ion-pair production in the gas phase (e + NbCl₅(C₂H₄) → C₂H₄⁺ + NbCl₅⁻ + e)
functional: ωB97M-V//ωB97X-D3(BJ)
remark: not checked against measurements
thermochemical threshold energy at 0 K: 7.07 eV

Hf on Si's site near the interface of SiO2 on Si(001) (model 3), 1.7 Å into the amorphous SiO2 from interface 2, at a site bonded to 4 O, Fermi level at the VBM of Si, against hcp Hf and Si
functional: HSE06
remark: one site in one model; a hybrid's energy for a metal is a doubtful reference; not checked against measurements
formation energy (charge 0): -1.16 eV

interstitial O in amorphous In-Zn oxide (In:Zn = 1:1), at a site where it rests at charge 0 as a peroxide ion, with O bonded to Zn at 1.96 Å, Zn at 2.09 Å, and O bonded to Zn at 2.06 Å, In at 2.13 Å
functional: HSE06 (relaxed in HSE06)
remark: a learned potential made the glass; not checked against measurements, and a related check on crystals missed; the RPA puts such levels lower in energy; one site in one model
transition level below conduction band (0/-2): 0.51 eV

Au at the Σ9 (221)[1-10] symmetric tilt grain boundary in bcc Mo, one solute atom per 0.89 nm²
functional: r2SCAN
remark: only its sign was checked against measurements
Rice-Wang change in the work of separation per solute atom (negative if embrittling) (solute at its most stable site on either fracture surface): -0.89 eV
change in the work of separation per area (solute at its most stable site on either fracture surface): -0.16 J/m²